DFT results

Sc2CO (space group #166)
functional: r²SCAN
net magnetic moment: 0.00 μB/atom

RuCo4Y4CaC5 (space group #84)
functional: r²SCAN
net magnetic moment: 0.00 μB/atom

Zr2Cr4Si5 (space group Ibam)
functional: r²SCAN
net magnetic moment: 0.00 μB/atom

GaAuSiF6 (space group #3)
functional: r²SCAN
net magnetic moment: 0.00 μB/atom

Rh2GeS5 (space group C2/c)
functional: r2SCAN+rVV10
net magnetic moment: 0.00 μB/atom

RuSbO4 (space group #109)
functional: LAK
net magnetic moment: 0.00 μB/atom

MnNb3P4 (space group #187)
functional: r2SCAN+rVV10
remark: the magnetic order is undecided
net magnetic moment: 0.46 μB/atom

AuLi15 (space group #187)
functional: r²SCAN
net magnetic moment: 0.00 μB/atom

Mn4Cr2GeSiC2 (space group #38)
functional: r²SCAN
net magnetic moment: 0.39 μB/atom

BeMgTe2 (space group #92)
functional: r2SCAN+rVV10
net magnetic moment: 0.00 μB/atom

InAuBaO4 (space group #140)
functional: r²SCAN
net magnetic moment: 0.00 μB/atom

Mn3F8 (space group #2)
functional: r2SCAN+U
net magnetic moment: 1.18 μB/atom

WNi2O6 (space group #136)
functional: r2SCAN+U
net magnetic moment: 0.00 μB/atom

AlInNi2O5 (space group #12)
functional: HSE
remark: the magnetic order is undecided
net magnetic moment: 0.00 μB/atom

MnLaAsTe (space group #59)
functional: r2SCAN+rVV10
net magnetic moment: 0.00 μB/atom

IrCo6 (space group #166)
functional: r²SCAN
net magnetic moment: 1.71 μB/atom

Cr5C2Se (space group Cmmm)
functional: r²SCAN
remark: the magnetic order is undecided
net magnetic moment: 0.16 μB/atom

NiZnSrO3 (space group #12)
functional: r2SCAN+U
remark: the magnetic order is undecided
net magnetic moment: 0.33 μB/atom

NiHfAs2 (space group #55)
functional: r2SCAN+rVV10
net magnetic moment: 0.00 μB/atom

Fe2MnF8 (space group #65)
functional: HSE
net magnetic moment: 0.00 μB/atom

Ra3SrV2W2O12 (space group R-3)
functional: HSE
net magnetic moment: 0.00 μB/atom

ZnSr2Ge (space group #11)
functional: r²SCAN
net magnetic moment: 0.00 μB/atom

AlCr2NbC2 (space group #194)
functional: r²SCAN
net magnetic moment: 0.64 μB/atom

Fe3Si4B (space group #140)
functional: r²SCAN
remark: the magnetic order is undecided
net magnetic moment: 0.11 μB/atom